r²SCAN on HSE06 geometries gives a pair made of an aluminum-for-indium substitution and a magnesium-for-indium substitution in bixbyite diindium trioxide (charge 0, spin 1/2, on the In site with 6 O at a mean 2.18 Å and the In site with 6 O at a mean 2.19 Å, about C1 symmetry, nucleus: In with 6 O at 2.10 to 2.26 Å, 3.93 Å from the atom with the most spin) (remark: a lower, rearranged state exists) a quadrupole coupling eQVzz/h of ¹¹⁵In of 129 MHz and a net spin on the atom (in its Voronoi cell) of -0.001 electrons.

r²SCAN on HSE06 geometries gives W on Ga's site in InGaZnO4 (P2/m) (Ga and Zn ordered in rows, charge +1, spin 1, about Cs symmetry, nucleus: In with 6 O at 2.15 to 2.26 Å, 3.7 Å from the atom with the most spin) a quadrupole coupling eQVzz/h of ¹¹⁵In of 195 MHz and a net spin on the atom (in its Voronoi cell) of 0.003 electrons.